DFT results

gas-phase reaction SiH3OC(CF3)(CHC(CF3)(O)) → SiH3OC(CF3)(CHCO) + CF3 by r2SCAN+rVV10//PBE0-D3(BJ) (remark: not checked against measurements) -> enthalpy change for the reaction at 298 K 313.2 kJ mol⁻¹
gas-phase reaction MoO(OtBu)4 → MoO(OH)(OtBu)3 + Me2C=CH2 by PBE0-D3(BJ) (remark: not checked against measurements) -> ΔH(298 K) of reaction 59.9 kJ mol⁻¹, ΔS(298 K, 1 bar) for the reaction 197 J/(mol K)
gas-phase reaction SiCl3N(CH3)2 → SiCl3NCH3 + CH3 by CCSD(T)//PBE0-D3(BJ) -> enthalpy change for the reaction at 298 K 366.3 kJ mol⁻¹
the gas-phase reaction RuOF4 → RuOF3 + F by PBE0-D3(BJ) (remark: not checked against measurements) -> enthalpy change for the reaction at 298 K 279.0 kJ mol⁻¹, reaction entropy change, ΔSr, at 298 K and 1 bar 171 J/(mol K)